Sc2Co2Zn, (100) film, about 10 Å thick (on the ordered crystal's own axes) by HSE06 → theoretical band gap 0.0 eV
Cs2InCrI6 (Fm-3m), (110) surface, 12.5 Å film by HISS (remark: not the ground state; doubtful: the k-mesh, or the interpolation on it, may be too coarse) → theoretical band gap 0.7 eV
Sc5Bi (Cmmm), (010) surface, 7.0 Å film by HSE06 → theoretical band gap 0.0 eV
Au₂BaSe₄Sn (I222) by r²SCAN → theoretical band gap 1.0 eV
Cl₂INa (P6₃/mmc), (10-10) surface, 15.2 Å thick by MS0 → theoretical band gap 1.9 eV
AlGaPd (I4mm) by HISS → theoretical band gap 0.0 eV
AgIn₂SbTe₂ (Cmc2₁) by TM → theoretical band gap 0.2 eV
L12 TaCo3 (Pm-3m), (311) surface, 4.3 Å film by r²SCAN → theoretical band gap 0.0 eV
AuFeLa₃ (C2/m), (010) surface, 7.7 Å thick by HSE06 → theoretical band gap 0.0 eV
In4Ta3NbO16 (C2) by HSE06 → theoretical band gap 4.6 eV
SrPd2InSn (P4/nmm), (100) surface, 9.3 Å film by r²SCAN → theoretical band gap 0.0 eV
BaInSb (Pnma), (100) surface, 8.2 Å thick by HSE06 → theoretical band gap 0.0 eV